Computed values

crystal	symmetry	case	theory	remark	result
Al1 As2 In3 Sb2	R3m	point defect Ge_In (next to 1 As and 3 Sb), 1 of 12 replaced	HSE	-	calculated electronic gap between occupied and empty levels 0.000 eV
As3 B1 Ga1 In3 P2	C2	-	r²SCAN	-	cell volume per atom 22.8 Å³ per atom
Ir1 Sn1 Sr1 Zn1	R3m	-	HSE	-	near-Fermi-level density of states (DOS, window half-width ≈ 0.2 eV) 0.228 states/eV per atom; ⟨vF⟩ 7.710 10⁵ m/s
F3 In1 Tl1 (101)	I4/mmm	t_film = 12.7 Å	SevenNet-l3i5 (machine-learned potential)	-	specific surface energy 0.25 J/m²
stannite CZTS	-	vanadium replacing Cu, 1 of 8 replaced	r2SCAN+D3(BJ)-ATM	doubtful: the moment doesn't fit the electron count, so bands are partly filled on this k-mesh	total spin moment ms of the cell 3.333 Bohr magnetons; largest atomic spin magnetic moment 2.343 Bohr magnetons
Cu12 Pt3 Rh1	P4/mmm	point defect Ni_Cu (site 3 of 5), 8.33% Ni doping	GGA-PBEsol	-	near-Fermi-level density of states (DOS, window half-width ≈ 0.4 eV) 0.779 states/eV per atom
Bi1 S3 Sc1 (100)	P21/m	t_film = 12.2 Å	r2SCAN+SOC	doubtful: it includes the strain energy of another functional's geometry	specific surface energy 0.56 J/m²
Ir4 Ti4 Zr5 (110)	I4/m	t_film = 14.9 Å	r2SCAN+SOC	-	work function φ 3.44 eV